Calculated properties

DFT (PBEsol) run on trigonal Ga3N2P in P3m1, -1% (0001) biaxial strain finished: electronic density of states near the Fermi level (within about 0.4 eV) = 0.063 states/eV per atom, strain-induced change in total energy = 2.718 meV atom⁻¹, mean in-plane stress (negative in compression) = -2.765 GPa
DFT (PBEsol) run on TaWMoP3 in P-6m2, P-6m2 order with 0% unlike pairs finished: electronic density of states near the Fermi level (within about 0.4 eV) = 0.374 states/eV per atom, energy relative to the P3m1 ordering = -10.12 meV atom⁻¹
MS2 run on In6N5P in P3m1 finished: electronic density of states near the Fermi level (within about 0.4 eV) = 0.065 states/eV per atom
DFT (PBEsol) run on ZrTiNb4N6 in C2, at 6 GPa finished: electronic density of states near the Fermi level (within about 0.4 eV) = 0.395 states/eV per atom
r²SCAN+D3(BJ) run on trigonal ordered SnSe1.5Te0.5 in P-3m1, keeping the Pt2Se3Te lattice (remark: doubtful) finished: electronic density of states near the Fermi level (within about 0.4 eV) = 0.265 states/eV per atom
DFT-LDA run on tetragonal Al2GeNi9 in P4/mmm (remark: doubtful) finished: electronic density of states near the Fermi level (within about 0.4 eV) = 0.796 states/eV per atom, DOS spin polarization near EF = -19.49 %
r2SCAN meta-GGA run on orthorhombic Co2RuSi8Ti in Pmmm finished: electronic density of states near the Fermi level (within about 0.4 eV) = 0.342 states/eV per atom
DFT (PBE) run on TiNbC2 in Imma finished: electronic density of states near the Fermi level (within about 0.4 eV) = 0.324 states/eV per atom